Simulation summary

| compound | symmetry | theory | result |
|---|---|---|---|
| C₁₉H₁₆N₂ | P1̄ | r²SCAN+rVV10 | effective electron mass at 3° to the a direction 1.2 m_e; effective mass of electrons (20° from the normal to the a–c plane) 5.8 m_e; m_e* (20° from [001]) 17 m_e |
| V5Cr4Ru | P4/mmm | r2SCAN | mean atoms-in-molecules (AIM) charge on V 0.58 e; mean atoms-in-molecules (AIM) charge on Cr -0.42 e; mean atoms-in-molecules (AIM) charge on Ru -1.24 e |
| Ir₃Hf₂Si | R3̄m | r2SCAN | reflectivity at 450 nm 49 %; reflectivity at 550 nm 50 %; reflectivity at 633 nm 54 %; reflectivity at 650 nm 55 % |
| SnRh₂BaGe | I4mm | r2SCAN | unscreened plasma energy of the conduction electrons 3.15 eV; minimum Drude plasma frequency over polarization directions 2.71 eV; lowest bulk plasmon energy 11.59 eV; solar absorptance α_s (opaque) 49 %; luminous transmittance of a 10 nm thick film 29 %; hyperbolic spectral bandwidth Δ(ħω) 0.00 eV |